| formula | symmetry | case | functional | remark | result |
|---|---|---|---|---|---|
| a-InGaZnO (In:Ga:Zn = 1:1:4) | - | Zn atom (neighbours O at 2.00, 2.02 and 2.03 Å; H at 1.64 Å; nearest metal Zn at 3.08 Å; 1.64 Å from the defect) at interstitial H (charge -1; as H on metal; nearest metals Zn at 1.6 Å, Zn at 1.8 Å, In at 2.9 Å, Zn at 3.0 Å and In at 3.3 Å) | HSE06 ΔSCF on r2SCAN geometries | not checked against measurements; a learned potential made the glass; usually not the lowest form at this charge; without the cell's charged background, about 0.2 eV higher per unit of positive charge | ΔEB(Zn 2p) with respect to the pristine-film Zn average 0.31 eV |
| the aqueous cleavage of the P-O bond of [PH(O)2-OPH(O)2]²⁻ by water | - | 3 further explicit waters, in pure water, associative path | ωB97M-V/SMD//B3LYP-D4 | this method missed its lab check; continuum solvation is poor at so high a charge | Gibbs energy change ΔG for forming the prereaction complex from the separated reactants at 25 °C -3.1 kJ/mol; ΔG‡(TS1) relative to separated reactants (P–O formation + 2 H transfers, 25 °C) 124.7 kJ/mol; Gibbs energy of the addition intermediate at 25 °C measured from the isolated reactants 96.2 kJ/mol; Gibbs free energy of the product complex relative to the separated reactants at 25 °C -22.8 kJ/mol |
| clean stepped Si(001)-2×1 with rebonded SB steps | - | reaction PH3(g) → PH2* + H* (dissociative adsorption) at two neighbouring rebonded atoms at a step's foot (bare Si and bare Si), 4.73 nm² cell | r2SCAN+rVV10 | a structure isn't fully relaxed; other bonds change too; the steps were kept buckled, though a level form with spins is lower in some methods | new P-Si bond length in the product 2.27 angstrom; new H-Si bond length in the product 1.49 angstrom |
| wz-AlN:Mg,Ge with 16.7% Mg and 16.7% Ge as percentages of all cation sites | - | stress-free, one quasi-random Al32Mg8Ge8N48 cell | HSE06 | - | static dielectric constant in the c-plane, strain-clamped 8.17; static dielectric constant along c at fixed strain 9.39 |
| Al_i in a-SiCN:H ([H] = 21 at.%) | - | charge +3, mean over cells' lowest sites | r2SCAN | this method missed its lab check; the glass is a bond-switching model; the guest binds to a flaw of the glass in some cells | distance from Al to its nearest neighbor 1.81 angstrom |
| H migration (outward) at Al3Ta(110) (Al termination) | - | the most weakly bound atom of an adsorbed layer of 10.0 H atoms/nm² (7 per cell), with the others left on the surface, from its most stable site up to 2.15 Å deep to that on the surface, no tunneling | r2SCAN+rVV10 + harmonic transition-state theory on rescaled rev-vdW-DF2 geometries and vibrations | not checked against measurements | log₁₀ k (T = 200 °C, k in s⁻¹) 10.3; log₁₀ k (T = 300 °C, k in s⁻¹) 10.8; log₁₀ k (T = 400 °C, k in s⁻¹) 11.1 |
| a-InGaZnO (In:Ga:Zn = 5:1:3) | - | O atom (neighbours Ga at 1.84 Å (which has 4 O), In at 2.19 Å (6 O), In at 2.28 Å (6 O), Zn at 2.35 Å (5 O); 2.68 Å from the defect) at an O vacancy (charge +2; the missing O was bonded to 2 In and 1 Zn; nearest metals Zn at 2.2 Å, In at 2.3 Å, In at 2.7 Å, Zn at 3.2 Å and In at 3.3 Å), 1 eV broadening, energy scale calibrated to ZnO's measured peak | LAK with a full core hole on r2SCAN geometries | not checked against measurements; a learned potential made the glass | O K-edge XAS peak cross-section (1st of 2 peaks) 1.43 Mb; σ_peak (O K-edge, 2nd of 2 peaks) 0.62 Mb |
| one Al atom on free-standing monolayer 1T-HfS2 with two S vacancies, one in each face and as close as they can be | - | where it lands | r2SCAN+rVV10 | this method missed its lab check | normal distance to the central plane of the 2D layer 1.77 angstrom |
| pseudomorphic Ti on Ir(111) | - | - | r2SCAN+rVV10 | this method missed its lab check on wetting | energy cost per film atom of growing monolayer 1 from strain-free bulk metal (negative when wetting is favoured) -0.64 eV; film growth energy per atom for monolayer 2, referenced to the relaxed bulk metal 0.05 eV; film growth energy per atom for monolayer 3, referenced to the relaxed bulk metal 0.21 eV; Δγ for the first monolayer, bulk-metal reference -1.60 J/m^2; binding energy per atom of the first monolayer relative to free atoms (positive = bound) 5.51 eV; energy per atom to bury the first monolayer beneath the top substrate layer -1.03 eV |
| the reaction CH3N* → CH3* + N* on N-terminated ε-TaN(10-11) | - | - | harmonic transition-state theory on r2SCAN+rVV10//rev-vdW-DF2 | the same calculation in rev-vdW-DF2 missed its lab check on barriers | decadic logarithm of the forward rate coefficient in s⁻¹ at 200 °C -3.2; decadic logarithm of the forward rate coefficient in s⁻¹ at 300 °C -0.3; decadic logarithm of the forward rate coefficient in s⁻¹ at 400 °C 1.7; log10(k_rev/s⁻¹) at 300 °C, per site at unit coverages -4.7 |
| the product complex of the gas-phase ligand exchange MoCl4 + SiH2I2 → MoCl3I + SiH2ClI | - | triplet | ωB97X-D3(BJ) | - | interatomic distance R(Mo-Cl) for the bond cleaved during the reaction 2.72 angstrom; Mo–Cl Mayer BO (bond cleaved in the reaction) 0.34; interatomic distance R(Si-I) for the bond cleaved during the reaction 3.81 angstrom; Si–I Mayer BO (bond cleaved in the reaction) 0.00; Mo-I bond distance (bond that forms during the reaction) 2.56 angstrom; Mayer bond order for the molybdenum–iodine bond established in the course of the reaction 1.19 |
| amorphous Ga-Zn oxide (Ga:Zn = 5:1) | - | Ga atom (bonded to 4 O; 2.47 Å from the defect) at an O vacancy holding two H (charge +2; as one H on metal and a hydroxyl; the missing O was bonded to 3 Ga; nearest metals Ga at 1.8 Å, Ga at 1.9 Å, Ga at 2.2 Å, Ga at 3.4 Å and Ga at 3.7 Å) | HSE06 on r2SCAN geometries | such values missed their lab check; a learned potential made the glass | C_Q (e²qQ/h) of ⁷¹Ga -19.7 MHz |
| amorphous Si3N4 with 4.3 NH2 and 4.3 NH per nm² | - | reaction [C4H10O3Si]H* + HfCl4 → [C4H10O3Si]HfCl3* + HCl at a full inhibitor layer of butyltrihydroxysilane (bound by Si(nBu)(OH)3 + NH2* → SiC4H11O3* + NH3; 3.4 per nm²), 1.16 nm² cell, gas at 10 Pa | transition-state theory on HSE06-D3(BJ)//r2SCAN+rVV10 | not checked against measurements; from a constrained structure, not a true saddle; its edge-sharing tetrahedra may be unusually reactive; one patch of a glass that a learned potential made; the slab has a lower form; the top may be a constrained point on the way into the layer; with estimated vibrations | Arrhenius parameter Ea for the rate constant from the adsorbed state at 250 °C 0.60 eV; decadic logarithm of the rate coefficient in s⁻¹ for reaction out of the adsorbed state at 250 °C 8.6; log10 of the reaction probability per surface collision at 250 °C -0.6 |
| W3 adsorbed on the fluorinated α-Al2O3(0001) surface with 15.3 bridging F atoms per nm² | - | unreacted with the surface | PBEsol | the same calculation in r2SCAN+rVV10 missed its lab check; the flat form isn't level | energy of the heaped or upright form less the flat-lying form 0.00 eV |
| Ge(100)-(2×1), with one OH and one H on each dimer, and every OH on the same side of the row | - | band of the bend of OH bonded to Ge (the higher in wavenumber of 2 such; 2 modes per cell) at the reacting site after the step O-H* + SiMe3(NMe2) → O-SiMe3* + HNMe2, 1.3 nm² cell | PBEsol | not checked against measurements; the product may have lower forms; rough, from few k-points | in-plane infrared intensity Ix + Iy per cell 500 km/mol |
| Al3Li | Pm-3m, cubic | 0.2 at.% excess Al | PBEsol + transition-state theory with r2SCAN vibrations | the same calculation in r2SCAN missed its lab check on diffusion in compounds; a lower path may exist | Arrhenius activation energy of the Li net-transport diffusion coefficient (not the tracer one) at 300 °C 1.85 eV; log10 of the mass-transport (non-tracer) diffusion coefficient of Li in cm²/s at 100 °C -24.4; log10 of the mass-transport (non-tracer) diffusion coefficient of Li in cm²/s at 300 °C -16.1; log10 of the mass-transport (non-tracer) diffusion coefficient of Li in cm²/s at 400 °C -13.7 |
| a free-standing (001) film of 6 cation layers cut from polar orthorhombic (Pca21) HfO2 | - | polar axis c, 1×2 cell, with 2 × (OH⁻ added on the positive face and H⁺ added on the negative face), doped with 2 Al for Hf and 1 O vacancy per 52 Å² cell, dopants in the middle layers | PBEsol on r2SCAN+rVV10 geometries | not checked against measurements; the doped film is only metastable | solution energy E_sol with respect to α-alumina and monoclinic HfO2 0.950 eV per Al |
| Ru self-adatom on Ru(0001) with 25 at.% Ga in the outermost layer | - | - | transition-state theory on r2SCAN+rVV10 with PBEsol's prefactor | not checked against measurements; functionals disagree on its spin; the slab's magnetism may be an artefact; the added element's arrangement is assumed | hop frequency per pathway in the easiest direction at 25 °C 2700 s⁻¹; hop frequency per pathway in the easiest direction at 100 °C 180000 s⁻¹; hop frequency per pathway in the easiest direction at 250 °C 2.2e+07 s⁻¹; hop frequency per pathway in the easiest direction at 400 °C 3.1e+08 s⁻¹ |
| TiSi (titanium monosilicide) | Pnma, orthorhombic | (001) surface plane, outer planes as cut: Ti/Si/Si/Ti at depths of 0.0/0.1/1.1/1.2 Å, axes: 6.5 × 3.6 × 5.0 Å | r2SCAN+rVV10//rev-vdW-DF2 | not checked against measurements | γ_surf 2.23 J/m^2 |
| O vacancy with added NH near the interface of amorphous HfO2 on amorphous In2O3 | - | 1.0 Å into the amorphous HfO2 from interface 1 | TASK | one site in one model; shallow levels aren't counted; the passivant doesn't stay bonded at the defect; its depth differs with its charge | stable charge state q at EF = EV (amorphous In2O3) 4 e; defect charge state with the Fermi level at the conduction band edge of amorphous In2O3 0.00 e |
| gas-phase dissociative electron attachment e⁻ + Pd(hfac)2 → Pd(hfac)⁻ + hfac | - | hfac: hexafluoroacetylacetonato | B2GP-PLYP-D3(BJ)//ωB97X-D3(BJ) | not checked against measurements | 0 K thermochemical limit for the reaction 1.74 eV |
| a-InGaZnO (In:Ga:Zn = 2:2:1) | - | O atom (of a hydroxyl; neighbours Ga at 1.92 Å (which has 5 O), In at 2.29 Å (6 O), In at 2.43 Å (5 O); H at 1.004 Å; 1.0 Å from the defect) at interstitial H (charge -1; as a hydroxyl; nearest metals Ga at 2.4 Å, Zn at 2.6 Å, Zn at 2.6 Å, In at 2.8 Å and Ga at 2.9 Å) | LAK on r2SCAN geometries | such values missed their lab check; a learned potential made the glass; it may ionize in a larger cell; metals trap two of the electrons, and in HSE06 such forms are almost never as stable as charge +1; the sign means little, as η is near 1 | oxygen-17 quadrupolar coupling C_Q -4.31 MHz; electric field gradient asymmetry parameter 0.86 |
| w-ZnO:Be with Be at 25% of cation sites | - | (0001) film at -1% biaxial strain, one quasi-random Zn36Be12O48 cell | r2SCAN+rVV10 | not checked against measurements | cell length a 3.058 angstrom; lattice constant c 5.022 angstrom |
| substitutional Ti at a site 2.1 Å below the Cu(111) surface | - | - | rev-vdW-DF2 | this method missed its lab check on pure metals | energy to replace one copper atom with titanium using the elemental solids as reservoirs 0.18 eV; seg. energy (ref. like site at depth 4.1 Å, negative favors this site) 0.03 eV |